Simulation summary

AlB2-type YB2 (P6/mmm), Cr substituting for Y, 1 in 8 by r2SCAN+rVV10 → substitution energy 1.63 eV
(1 1 0) cubic ZnTe surface, 12.8 Å film by GGA-PBEsol → surface energy 0.34 J/m2; vs experimental value: surface energy 0.56 J/m² ((110) face, fracture energy, fracture experiments)
Pb4MgSeS4 (I4/m) by HSE → computed band gap 1.64 eV
MgZrRuRh (F-43m) by HSE → computed band gap 0.00 eV
manganese nickel sulfide (MnNiS4) (C2/m), 2D form, 1 layer by r²SCAN → ionization energy 5.89 eV
CdZnS2 (I-42d), (110) surface, 7.9 Å film by GGA-PBEsol → ionization energy 6.03 eV
Co3Pd (Pm-3m), (111) surface, 6.2 Å film by GGA-PBEsol → net moment 1.36 μB/atom
SiO2 (P6322), Au_{Si}, 1 in 12 by GW (G0W0 from r2SCAN) → computed widest gap near the Fermi level 3.088 eV, computed gap between filled and empty levels 3.051 eV; vs experimental value: undoped SiO2 (amorphous): band gap 8.9 eV (approximate)